According to WC, the (110) surface of ZnO [I4/m] (17.4 Å film) has a VBM depth below vacuum of 5.84 eV. As measured, ZnO (P63mc) has an ionisation energy of 7.82 eV (photothreshold).
According to SCAN+rVV10, the (100) surface of Cd3Zn2Se2Te3 [Imm2] (8.7 Å film) has a VBM depth below vacuum of 5.47 eV.
According to DFT-LDA, a two-dimensional crystal of Ge2O3 has a VBM depth below vacuum of 6.14 eV.
At the HSE06 hybrid DFT level, trigonal GaBNP (11-20) [P3m1, #156] (6.4 Å film) shows a VBM depth below vacuum of 5.78 eV.
At the DFT-LDA level, a two-dimensional crystal of trigonal InGaSTe [P-3m1, #164] (2 layers) shows a VBM depth below vacuum of 4.85 eV.
At the rev-vdW-DF2 level, a two-dimensional crystal of monoclinic Sn2GeSe6 [C2/m, #12] (1 layer) shows a VBM depth below vacuum of 5.98 eV.
According to HISS+SOC, a sheet of Ag2HfCl6 [P-31m] (3 layers) (remark: doubtful: the cell may not be fully relaxed) has a VBM depth below vacuum of 8.52 eV.
At the HLE17 level, tetragonal Mg2Cd3Te5 (100) [I-4m2, #119] (9.2 Å film) shows a VBM depth below vacuum of 6.83 eV.
At the LAK level, orthorhombic AISe (010) (17.1 Å film) shows a VBM depth below vacuum of 5.79 eV.
According to r²SCAN+D3(BJ)-ATM+SOC, monoclinic K3BAs2 (110) [C2/c, #15] (12.6 Å film) has a VBM depth below vacuum of 2.95 eV.
According to DFT-LDA, orthorhombic InGaSb2 (110) [Pmc21, #26] (11.6 Å film) has a VBM depth below vacuum of 4.66 eV.
At the rev-vdW-DF2 level, a two-dimensional crystal of monoclinic Ga4Se3S [Cm, #8] (1 layer) (remark: doubtful) shows a VBM depth below vacuum of 6.16 eV.
At the r2SCAN meta-GGA level, a (110)-cut slab of PbSbO2I (about 11 Å thick (on the ordered crystal's own axes), with Br for the outermost I) shows a VBM depth below vacuum of 6.05 eV.
According to r²SCAN+rVV10, orthorhombic copper germanium sulphide (010) [Cmc21, #36] (9.6 Å film) has a VBM depth below vacuum of 5.11 eV.
At the TASK level, the (100) surface of InGa3Al2As6 [C2] (18.2 Å film) shows a VBM depth below vacuum of 5.36 eV.
At the r²SCAN+D3(BJ) level, a two-dimensional crystal of monoclinic WMo2S6 [Cm, #8] (2 layers) (remark: doubtful) shows a VBM depth below vacuum of 5.63 eV.
According to r²SCAN+D3(BJ)-ATM, orthorhombic tin(II) oxide (010) [P212121, #19] (5.4 Å film) has a VBM depth below vacuum of 5.48 eV. In experiments on SnO (P4/nmm), the ionisation energy is 4.65 eV (film, p-type, measured in air, photoelectron spectroscopy in air).
According to r2SCAN meta-GGA, monoclinic K2Li2ThS4 (010) [C2/m, #12] (4.1 Å film) has a VBM depth below vacuum of 4.91 eV.
At the r2SCAN meta-GGA level, the (001) surface of FrCdI3 [C2/m] (6.1 Å film) shows a VBM depth below vacuum of 6.26 eV.
At the DFT (PBEsol) level, rhombohedral HgGa4P4Se (11-20) [R3m, #160] (5.8 Å film) shows a VBM depth below vacuum of 5.48 eV.
At the r2SCAN meta-GGA level, monoclinic CaTl2I4 (100) [C2/m, #12] (13.0 Å film) (remark: doubtful: the cells may differ in a second way, such as a distortion that only some of them made, so their differences needn't come from the stated change) shows a VBM depth below vacuum of 6.12 eV.
According to vdW-DF-C09, rhombohedral Ba2PI (11-20) [R-3m, #166] (9.4 Å film) has a VBM depth below vacuum of 2.58 eV.
According to WC, trigonal Rb2AgCoCl6 (10-10) [P-3m1, #164] (11.8 Å film) has a VBM depth below vacuum of 4.61 eV.
According to DFT (PBEsol), cubic PdTl2Cl6 (111) [Fm-3m, #225] (11.2 Å film) has a VBM depth below vacuum of 6.87 eV.